ωB97X-D3(BJ) predicts that gaseous WCp2H (name: bis(cyclopentadienyl)hydridotungsten) has a shortest distance from the central tungsten atom to a ligand carbon atom of 2.223 angstrom, a longest centre–ligand distance r_max(W–C) of 2.358 angstrom, a W–H distance (center to ligand) of 1.710 angstrom, a Cp(centroid)–W–Cp(centroid) angle of 159 degrees and an angle between the W–Cp centroid vector and the W–H bond of 100 degrees.

DD-PBE0 on HSE06 geometries predicts that a carbon–carbon defect pair (C_i–C_i) in 4H-carborundum (4H polytype, charge +1, spin 1/2, about Cs symmetry) has a net spin magnetization summed over all C sites of 0.78 electrons and a net spin magnetization summed over all Si sites of 0.22 electrons.

CCSD(T)//ωB97X-D3(BJ) predicts that gaseous B(tBu)Cl2 (name: (tert-butyl)dichloroborane) (remark: not checked against measurements) has an EA_ad of 0.23 eV and a vertical photodetachment energy of the anion of 1.24 eV.

LAK + Boltzmann transport with a constant mean free path gives Sc2Pt (Pnma) (r2SCAN structure, axes b < a < c) (remark: the same calculation in r2SCAN missed its lab check; so anisotropic that a polycrystal's value can lie far from the mean) a 295 K ordinary Hall coeff. (low field, B along a, − for electrons, + for holes) of -2.26 ×10⁻¹⁰ m³/C, an ordinary RH at 295 K (H ∥ b, low-field limit, negative if electron-like) of 1.45 ×10⁻¹⁰ m³/C, a low-field ordinary Hall coefficient RH at 295 K for B ∥ c of 2.32 ×10⁻¹⁰ m³/C and a direction-averaged initial slope dρ_H/dB of the ordinary Hall resistivity at 295 K (negative if electron-like) of 0.503 ×10⁻¹⁰ m³/C.